Simulation summary

## hydroxylated α-cristobalite SiO2(101) (single silanols, 4.9 OH/nm²), band of the Hf-Cl stretch of Cl bonded to Hf (the higher in wavenumber of 2 such; one mode per cell) at the reacting site after the step O-HfCl3* + MeOH → O-HfCl2(OMe)* + HCl (earlier: HfCl4 binds at O-H and loses Cl as HCl), in-plane cell area of 1.6 nm²
r2SCAN+rVV10 results
remark: the product may have lower forms
average interatomic distance in the bonds that stretch: 2.342 Å
Cartesian interatomic force constant along the bond: 13.1 eV/Å²